Simulation summary

a (10-12) grain boundary in Ru with O in hole 1 and O in hole 2, in a 2-fold cell by PET-MAD (a learned potential) -> segregation energy per point defect -0.768 eV, grain-boundary energy γ_GB 0.0220 J/m2, volume expansion per unit boundary area 0.535 Å
silicon hopping via Si(I)–Si(I)–O at the boundary between Si(111) and SiO2 (structure A, entry 16 with a 2.30 Å Si–Si bond and a 135° Si–O–Si angle) by PET-MAD (a learned potential) -> formation energy (reference: atom in c-Si) 3.53 eV, energy difference for the hop (final minus initial) -1.95 eV